Task: estimate the LDA result for ordered Sn0.25Ge0.75 in R3m, no. 160.
Answer: density of electronic states g(E) within roughly 0.2 eV on either side of the Fermi level 0.038 states/eV per atom

Task: estimate the PBEsol result for TiCr5Ga2 in P-4m2.
Answer: density of electronic states g(E) within roughly 0.2 eV on either side of the Fermi level 0.786 states/eV per atom, shear modulus (VRH average) 93.09 GPa, Hill Young's modulus EH 243.7 GPa, c11 377.6 GPa, c12 103.9 GPa and c13 151.6 GPa

Q: What does TPSS give for Ga3NPSb in P3m1, no. 156 (under 8 GPa pressure) (remark: doubtful)?
A: The density of electronic states g(E) within roughly 0.2 eV on either side of the Fermi level is 0.213 states/eV per atom.

Q: What does HSE12s give for Ta3Sn in Pm-3n (-1.2% biaxial strain in the (001) plane)?
A: The density of electronic states g(E) within roughly 0.2 eV on either side of the Fermi level is 0.831 states/eV per atom, the E_strained − E_unstrained is 7.150 meV atom⁻¹ and the avg. in-plane stress (+ = tension) is -4.946 GPa.

Task: estimate the HSE06 result for Au5Pt in C2/m, no. 12 (under 12 GPa pressure).
Answer: density of electronic states g(E) within roughly 0.2 eV on either side of the Fermi level 0.253 states/eV per atom

Task: estimate the PBEsol result for Nb2Ru in P-3m1 (on the lattice of Hf2Ru).
Answer: density of electronic states g(E) within roughly 0.2 eV on either side of the Fermi level 0.528 states/eV per atom

Task: estimate the PBEsol+SOC result for InLa2MgN in P4/mmm, no. 123.
Answer: density of electronic states g(E) within roughly 0.2 eV on either side of the Fermi level 0.379 states/eV per atom

Q: What does LDA (VWN) give for CaNiSi2 in R-3m, no. 166?
A: The density of electronic states g(E) within roughly 0.2 eV on either side of the Fermi level is 0.300 states/eV per atom and the average Fermi velocity is 6.805 10⁵ m/s.